Simulation summary

Ga$_{2}$Au$_{2}$Sr [P4/nmm, No. 129], at 1 GPa by r2SCAN+SOC => mean density of states in a window of roughly ±0.2 eV centred on E$_{F}$ 0.406 states/eV per atom
GaIr$_{3}$La$_{2}$Si$_{4}$ [P-4m2, No. 115] by WC => mean density of states in a window of roughly ±0.2 eV centred on E$_{F}$ 0.642 states/eV per atom
Ta3Re4Si [Pmmm] by DFT-r2SCAN => mean density of states in a window of roughly ±0.2 eV centred on E$_{F}$ 0.484 states/eV per atom
Ru$_{2}$LaSiP [I4mm, No. 107] by DFT-PBEsol => mean density of states in a window of roughly ±0.2 eV centred on E$_{F}$ 0.440 states/eV per atom
1T-VSe$_{2}$ [P-3m1, No. 164], at 1.5 GPa by r2SCAN+D3(BJ) => mean density of states in a window of roughly ±0.2 eV centred on E$_{F}$ 0.523 states/eV per atom, average Fermi velocity 1.827 10⁵ m/s, spin polarization ratio near the Fermi energy 81.52 %, maximum local spin moment 1.305 μB
SnZnGePAs [P1, No. 1], -2% (001) biaxial strain by DFT-PBEsol => mean density of states in a window of roughly ±0.2 eV centred on E$_{F}$ 0.075 states/eV per atom, energy difference ΔE with respect to the unstrained lattice 7.272 meV atom⁻¹, average in-plane stress (σ$_{xx}$ + σ$_{yy}$)/2 (tensile > 0) -2.753 GPa
VTaCN [R-3m, No. 166] by DFT-r2SCAN => mean density of states in a window of roughly ±0.2 eV centred on E$_{F}$ 0.379 states/eV per atom
NbWMoS6 [P3m1] by HSE06+D3(BJ) => mean density of states in a window of roughly ±0.2 eV centred on E$_{F}$ 0.218 states/eV per atom, G$_{H}$ 54.36 GPa, Hill Young's modulus E$_{H}$ 131.1 GPa, elastic stiffness constant C$_{11}$ 256.3 GPa, elastic stiffness constant C$_{12}$ 68.14 GPa, elastic stiffness constant C$_{13}$ 14.85 GPa
MnRh2In [P4/mmm], +1% biaxial strain in the (001) plane by DFT-HSE06 => mean density of states in a window of roughly ±0.2 eV centred on E$_{F}$ 0.198 states/eV per atom, spin polarization ratio near the Fermi energy -15.24 %, maximum local spin moment 4.329 μB, energy difference ΔE with respect to the unstrained lattice 2.528 meV atom⁻¹, average in-plane stress (σ$_{xx}$ + σ$_{yy}$)/2 (tensile > 0) 2.572 GPa
GaCoSc$_{2}$Ge [C2/m, No. 12], using the Sc$_{2}$CoSiGe cell parameters by DFT-HSE06 => mean density of states in a window of roughly ±0.2 eV centred on E$_{F}$ 0.425 states/eV per atom
NbHf$_{2}$Ge$_{2}$ [P4/mbm, No. 127], using the Ti$_{2}$NbGe$_{2}$ cell parameters by DFT-HSE06 => mean density of states in a window of roughly ±0.2 eV centred on E$_{F}$ 0.310 states/eV per atom
delta-TaN [Fm-3m, No. 225] by DFT-r2SCAN => mean density of states in a window of roughly ±0.2 eV centred on E$_{F}$ 0.403 states/eV per atom, average Fermi velocity 9.928 10⁵ m/s, G$_{H}$ 116.4 GPa, Hill Young's modulus E$_{H}$ 314.6 GPa, elastic stiffness constant C$_{11}$ 758.3 GPa, elastic stiffness constant C$_{12}$ 150.9 GPa; vs measured: TaN (ε, P-62m): Young's modulus = 575.65 GPa (293 K)